Calculated properties

At the DFT (r2SCAN) level, near-interfacial O_i defect in an a-Al2O3/a-SiO2 stack (0.7 Å into the amorphous SiO2 from interface 2, bonded to 1 Al + 1 Si at charge +1, bonded to 1 Al + 1 Si at charge -2) (remark: one site in one model; one charge is only metastable; the defect moves or rebonds away from this site; the same calculation in HSE06 missed its lab check) shows an E_t − E_v (+1/0), a-Al2O3 of -0.66 eV.